Calculated properties

- monoclinic ZrO2 (space group P21/c), Nb on Zr's site next to Sc on Zr's site, charge -1, spin 1/2, about C1 symmetry, nucleus: Nb with 7 O at 1.96 to 2.31 Å, part of the defect and with the most spin: HSE06 (remark: transition-metal guests' couplings missed their lab check; the orbital term is left out, and may be large) axial part (A∥ − A_iso)/2 of the niobium-93 hyperfine tensor 110 MHz
- monoclinic hafnia (space group P2_1/c), complex of a Nb substitutional on Hf and a Ca substitutional on Hf (NbHf–CaHf), charge -2, spin 1/2, about C1 symmetry, nucleus: Nb with 7 O at 1.95 to 2.27 Å, part of the defect and with the most spin: DD-PBE0 on HSE06 geometries (remark: transition-metal guests' couplings missed their lab check; the orbital term is left out, and may be large) axial part (A∥ − A_iso)/2 of the niobium-93 hyperfine tensor -101 MHz